First-principles data

| Crystal | Symmetry | Method | Average volume per atom [Å^3/atom] |
|---|---|---|---|
| EuMgNi2Ge2 | P-3m1 | r2SCAN | 17.4 |
| Sc2ZrNiCu2Ga3 | Amm2 | r2SCAN | 15.9 |